DFT results

Task: estimate the r²SCAN result for Nb3V8Mo (P3m1).
Answer: interband ε2 (0.5 eV) 66, interband ε2 (0.75 eV) 52, interband ε2 (1 eV) 54, interband ε2 (1.25 eV) 47, interband ε2 (1.5 eV) 47 and interband ε2 (2 eV) 39

Task: estimate the r2SCAN+rVV10 result for CaPdBi (F-43m).
Answer: interband ε2 (3 eV) 12 and interband ε2 (5 eV) 8.9

Task: estimate the r2SCAN+rVV10 result for AgPd2Te4 (Fd-3m).
Answer: interband ε2 (3 eV) 7.9 and interband ε2 (5 eV) 4.6

Q: What does r²SCAN give for LiRhCu6 (P-6m2)?
A: The interband ε2 (0.5 eV) is 84, the interband ε2 (0.75 eV) is 43, the interband ε2 (1 eV) is 36, the interband ε2 (1.25 eV) is 34, the interband ε2 (1.5 eV) is 28 and the interband ε2 (2 eV) is 23.

Task: estimate the r²SCAN result for Ca2ZnGa6 (C2/m).
Answer: interband ε2 (3 eV) 16 and interband ε2 (5 eV) 4.9

Q: What does r²SCAN give for Rh2SiAs (Pmn21)?
A: The interband ε2 (3 eV) is 17 and the interband ε2 (5 eV) is 11.

Task: estimate the r²SCAN result for LaRh3Ge2 (P6/mmm).
Answer: interband ε2 (0.5 eV) 38, interband ε2 (0.75 eV) 42, interband ε2 (1 eV) 32, interband ε2 (1.25 eV) 24, interband ε2 (1.5 eV) 19 and interband ε2 (2 eV) 22

Q: What does r²SCAN give for Mg8Sn2Si (C2/m)?
A: The interband ε2 (0.5 eV) is 60, the interband ε2 (0.75 eV) is 40, the interband ε2 (1 eV) is 31, the interband ε2 (1.25 eV) is 29, the interband ε2 (1.5 eV) is 21 and the interband ε2 (2 eV) is 20.